| compound | space group | system | method | remark | result |
|---|---|---|---|---|---|
| IrCs3H6 | Fm-3m, #225 | - | DFT-HSE06 | - | calculated direct band gap 4.164 eV |
| AgHg2InS4 | I-42m | Al substituting for Hg, 1 in 8 | DFT-PBEsol | - | calculated gap between the highest occupied and lowest unoccupied levels 0.000 eV |
| VFe2S4 | Cm | - | BLYP | doubtful: a missing or small moment may come from starting with too little spin, or none | heat of formation -0.53 eV/atom |
| GaAgSc | P63/mmc, #194 | (11-20) slab, 8.9-Å-thick slab | GAM | - | work function φ 3.99 eV |